DFT results

InPd6Zr (space group P4/mmm); DFT (r2SCAN) (remark: doubtful: the average over energy may be far from the value at the Fermi level itself, and can even change the other way); electronic DOS in a window of about ±0.4 eV centered on the Fermi energy: 0.388 states/eV per atom
B2FeOs2Zr (space group Cmmm); WC; electronic DOS in a window of about ±0.4 eV centered on the Fermi energy: 0.704 states/eV per atom; spin polarisation of the electronic states near the Fermi level: -19.98 %; largest local spin magnetic moment μ_spin: 1.277 μ_B
MnTiW2 (space group P4/nmm), Mo-for-Mn substitution (Mo_Mn), 25% Mo; DFT (r2SCAN); electronic DOS in a window of about ±0.4 eV centered on the Fermi energy: 0.615 states/eV per atom
1T-NbS2, Li-for-Nb substitution (Li_Nb), 1 in 9; r2SCAN+D3(BJ); electronic DOS in a window of about ±0.4 eV centered on the Fermi energy: 0.391 states/eV per atom